At the HSE level, zinc-blende silicon carbide shows a theoretical energy gap of 2.2 eV. Experiment gives it a band gap of 2.36 eV (3C, approximate). At the DD-RSH-CAM level, CsRbV₂N₄ in F4̄3m, no. 216 (under uniaxial strain of -2% in the [110] direction) shows a theoretical energy gap of 1.4 eV. At the HSE level, CsHSe in I4mm, no. 107 shows a theoretical energy gap of 3.5 eV. At the B1WC level, MgCdPbZnSe4 in I-4 shows a theoretical energy gap of 2.0 eV.